{"formula": "Rb4KBr5", "sg": "Immm", "xc": "DFT-HSE06", "calculated E_gap [eV]": 5.54}
{"formula": "RbCuIrBr₆", "sg": "C2", "xc": "DFT-HSE06", "calculated E_gap [eV]": 1.40}